Simulation summary

Q: What does ωB97M-V//ωB97X-D3(BJ) give for gaseous NbCl4(NHMe) (name: tetrachloro(methylamido)niobium)?
A: The N 2p share of the orbital emptied by vertical ionization is 62 %, the Cl 3p share of the orbital emptied by vertical ionization is 17 %, the H 1s share of the orbital emptied by vertical ionization is 8 %, the Nb 4d share of the orbital emptied by vertical ionization is 7 % and the root-mean-square radius of the orbital emptied by vertical ionization is 1.8 Å.

Task: estimate the LAK on r2SCAN geometries result for an O atom (bonded to 3 In and 1 Zn; 2.68 Å from the defect) at interstitial H (charge -1; as a hydroxyl; nearest metals In at 2.6 Å, In at 2.6 Å, Zn at 2.7 Å, In at 2.7 Å and Zn at 2.7 Å) in amorphous indium-zinc oxide (1:1 In:Zn) (remark: such values missed their lab check; a learned potential made the glass; the structure isn't a minimum in HSE06; it may ionize in a larger cell; metals trap two of the electrons, and in HSE06 such forms are almost never as stable as charge +1; includes a lasting rearrangement of the glass).
Answer: quadrupole coupling C_Q of ¹⁷O -2.32 MHz

Task: estimate the ωB97X-D3(BJ) result for the transition state of the gas-phase ligand exchange Cu(hfac)(vtms) + AlH3 → CuH(vtms) + AlH2(hfac) (singlet path, step 2 of 2; hfac: hexafluoroacetylacetonate, vtms: vinyltrimethylsilane, SiC5H12).
Answer: Cu-O distance (bond that the reaction breaks) 2.75 Å, Cu-O Mayer bond order (bond that the reaction breaks) 0.00, Al-H distance (bond that the reaction breaks) 1.74 Å, Al-H Mayer bond order (bond that the reaction breaks) 0.51, Cu-H distance (bond that the reaction forms) 1.69 Å and Cu-H Mayer bond order (bond that the reaction forms) 0.43

Task: estimate the transition-state theory on r2SCAN+rVV10 result for the etch step (*Ge)(*GeH)2GeF + HF(g) + H2O(g) → (*Ge)(*GeH)GeF2 + *GeH2 + H2O(g) (HF breaking the Ge-Ge chain bond, with H2O as the proton's relay) on Ge(110) surface with each topmost Ge atom bonded to one H atom (1.36 nm² surface cell) (remark: this method missed its lab check on barriers).
Answer: log10 of the rate constant of crossing the barrier in s⁻¹ (from the adsorbed state, 25 °C) -23.3, log10 of the rate constant of crossing the barrier in s⁻¹ (from the adsorbed state, 250 °C) -8.3 and log10 of the rate constant of crossing the barrier in s⁻¹ (from the adsorbed state, 600 °C) -0.3

Q: What does HSE06 on r2SCAN+rVV10 geometries give for an unsupported 3-cation-layer HfO2 (101) slab cleaved from the tetragonal P42/nmc phase (indexing cell 3.6 Å × 3.6 Å × 5.2 Å, H2O uptake of 4 per 45 Å² per side) (remark: not checked against measurements)?
A: The energy of the crystal that it was cut from relative to the bulk monoclinic (P21/c) phase is 154.7 meV per cation.

Task: estimate the TASK result for O vacancy near the amorphous HfO2/amorphous InGa3Zn2O8 interface (mixed Ga/Hf/Zn coordination (1/1/1), 0.7 Å inside a-InGa3Zn2O8 from interface 1) (remark: one site in one model; a nearby site is lower; a lower state of another sort isn't counted; includes a wider rearrangement of the stack; not converged with the cell's size; a lower structure may be missing; the same calculation in HSE06 missed its lab check).
Answer: effective correlation energy U (charge +1) -1.35 eV

Q: What does DD-RSH-CAM give for Al in an interstitial position (Al_{i}) in 4H-CSi (remark: this charge state isn't settled)?
A: The distance from the Al atom to its nearest neighbour, C (charge +3) is 1.88 Å, the distance from the Al atom to its nearest neighbour, C (charge +2) is 1.88 Å and the distance from the Al atom to its nearest neighbour, C (charge +1) is 1.84 Å.

Task: estimate the HSE06 result for a F-on-O substitution neighboring a N-on-O substitution (FO–NO) in α-Al2O3 (energetically preferred configuration in each charge state) (remark: not checked against measurements).
Answer: lowest principal value of the elastic dipole (positive if it expands the crystal) (charge 0) 3.7 eV, middle principal value of the elastic dipole (positive if it expands the crystal) (charge 0) 6.8 eV and highest principal value of the elastic dipole (positive if it expands the crystal) (charge 0) 8.6 eV

Task: estimate the r²SCAN result for AlN (space group #186) (wurtzite, equibiaxial tensile strain in the (10-10) plane, out-of-plane stress relaxed).
Answer: in-plane normal stress (along [-12-10], at the highest stress, positive in tension) 40.2 GPa, in-plane normal stress (perpendicular to [-12-10] in the plane, at the highest stress, positive in tension) 41.1 GPa, shortest Al-N distance (among the unstrained crystal's neighbours, at the highest stress) 1.9 Å and longest Al-N distance (among the unstrained crystal's neighbours, at the highest stress) 2.24 Å

Q: What does HSE06 on r2SCAN geometries give for an In atom (bonded to 6 O; 3.68 Å from the defect) at an O vacancy holding two H (charge 0; as two H on metals; the missing O was bonded to 3 In and 1 Ga; nearest metals Ga at 1.9 Å, In at 2.3 Å, In at 2.4 Å, In at 2.8 Å and In at 3.6 Å) in a-InGaZnO4 at a low density of 5.53 g/cm³ (remark: such values missed their lab check, which had only other elements; a learned potential made the glass; includes a lasting rearrangement of the glass)?
A: The quadrupole coupling C_Q of ¹¹⁵In is -214 MHz.

Q: What does r2SCAN+rVV10 on r2SCAN geometries give for the recoil ejection of F from the surface of fluorinated MgO(111), with 13.1 bridging F per nm² (PKA: outermost F with 3 F–Mg bonds to the surface, direction: outward normal, cell: 0.91 nm², temperature: 0 K) (remark: not checked against measurements)?
A: The frozen-atom removal energy (to take neutral F far away with every atom frozen) is 8.05 eV.

Task: estimate the HSE06 on r2SCAN+rVV10 geometries result for polar orthorhombic (Pca21) HfO2 with Ca on 3.12% of the cation sites and compensating vacancies on 1.56% of the O sites (clamped to the polar phase's (001) plane at 0% biaxial strain, in its own lowest orientation, one quasi-random Hf31CaO63 cell) (remark: not checked against measurements).
Answer: computed band gap (counting any defect levels) 5.21 eV

Task: estimate the rev-vdW-DF2 result for CHCCHCHCHC dissociation into CHCCH and CHCHC on the Si-terminated (011) surface of IrSi (lattice axes b < a < c).
Answer: C-C distance in the transition state (breaking bond) 2.41 Å, magnitude of the transition state's imaginary frequency (rigid slab) 325 cm-1, net Bader charge on the adsorbate in the transition state -1.72 e and zero-point correction to the forward barrier -0.13 eV

Q: What does r2SCAN ΔSCF give for an O atom (bonded to 2 Si at 1.60 to 1.62 Å with an angle of 157°; 3.8 Å into the amorphous SiO2 from the electrode's outer plane) in a stack of amorphous SiO2 between Ru(0001) electrodes with 1.1 more O per nm² (remark: atoms' shifts narrowly missed their lab check; one small model of the interface; the shift's zero is unsure by a few tenths of an eV)?
A: The core-level O 1s binding-energy shift (relative to the mean line 3 to 5.5 Å from the metal in the amorphous SiO2) is -0.13 eV.

Q: What does r²SCAN give for F on O's site in amorphous In-Zn oxide (In:Zn = 5:1) (at an O site originally bonded to Zn at 1.97 Å, Zn at 2.01 Å, In at 2.16 Å, In at 2.18 Å) (remark: a learned potential made the glass; not checked against measurements; one site in one model)?
A: The reaction energy of filling the O vacancy (negative if favourable) (from ½F2, charge 0 when empty and +1 when filled, Fermi level at the conduction band minimum) is -5.73 eV and the reaction energy of filling the O vacancy (negative if favourable) (from ½F2, charge +2 when empty and +1 when filled, Fermi level at the conduction band minimum) is -4.21 eV.

Task: estimate the r2SCAN with HSE06 band edges result for Ga on In's site in wurtzite InN (space group P63mc) (with the pure elements as reservoirs) (remark: an unsure finite-size correction; not checked against measurements).
Answer: formation energy with Fermi level in mid gap -0.79 eV and most stable charge with Fermi level in mid gap 0.00 e